First-principles data

formula, symmetry, case, theory, remark, CBM effective mass [m_0], experiment
Zn2SSe, Cm, +5.4% shear strain between [001] and [010], PBEsol, -, 0.13, -
Ca4NSbBr2, I-4m2, -, PBEsol, -, 0.41, -
GaAl₅PAs₅, No. 8, with the lattice vectors of InAl₅PAs₅, r²SCAN+D4, doubtful, 0.33, -
SrY₂SnO₆, No. 155, -, PW91, -, 0.43, -
Cd3Zn3S4Se2, P3m1, -1% biaxial strain in the (0001) plane, PBE, -, 0.11, -
Sc₂O₂Se, No. 139, at p = 5 GPa, mBJ, -, 8.36, -
SrCuF₃, No. 10, -, mBJ, -, 1.07, -
MgZn₃O₄, No. 156, -, LDA, -, 0.20, -
Hf₂ZrSnO₈, No. 25, -, PBEsol, -, 0.44, -
Au2PbS3, Cc, -, PBE+D3, -, 0.36, -
Rb2HgF4, I4/mmm, at 0.5 GPa, AM05, -, 0.61, -
K₂SeBr₆ (potassium hexabromoselenate), No. 225, "uniaxially strained by +2% along [111], zero transverse strain", PBE+D3, doubtful, 0.37, -
BiVSe₄, No. 11, starting from the P21 structure, LDA, doubtful, 1.13, -
CaB₂SnO₆, No. 148, under biaxial strain of -1% in the (101̄0) plane, PBE, -, 0.71, -
LaYLu₂O₆, No. 6, -, revTPSS, doubtful, 0.53, -
InBN₂, No. 189, -, r²SCAN+rVV10, -, 0.28, -
Ba₂SrTi₃O₉, No. 65, at p = 8 GPa, PBE, -, 0.58, -
AlTaO₄ (aluminum tantalate), No. 12, under biaxial strain of -2.4% in the (001) plane, PBE, -, 1.17, -
Sn₂S₃Se, No. 156, -, optB88-vdW, -, 0.35, -
ScPb₂BiO₆, No. 225, -, PBE, -, 0.44, -
Lu₂YSc₃O₉, No. 156, under biaxial strain of +3% in the (0001) plane, PBEsol, -, 1.53, -
Mg₄Al₆O₁₂S, No. 217, with the lattice vectors of Cd₄Al₆O₁₂S, PBE, -, 0.38, -
Mg₃ZnO₄, No. 221, shear strain of +0.75% between the [001] and [110] directions, WC, -, 0.28, -
KInH2O2, Amm2, -, PBE, -, 0.60, -
scheelite-type sodium lanthanum tungstate, No. 82, "uniaxially strained by +3% along [001], zero transverse strain", r²SCAN+rVV10, -, 1.78, -
CsKGe2Br6, Pm, on the lattice of CsRbGe2Br6, PBEsol, -, 0.55, -
CdInS₂Br, No. 12, -, PBE, -, 0.19, -
TiPtS4, C2/m, -, r2SCAN, -, 0.45, -
alpha-Si3N4, P31c, -0.5% biaxial strain in the (11-20) plane, GFN1-xTB (tight binding), -, 0.87, "Si3N4 (amorphous): electron mass = 0.5 m_e (film, approximate value)"
ScAl₂InO₆, No. 146, -, LDA, -, 0.43, -
Bi2FeScO6, R3, -, PBE, doubtful, 3.76, -
Ba₂ScNbO₆, No. 25, -, rev-vdW-DF2, -, 0.92, -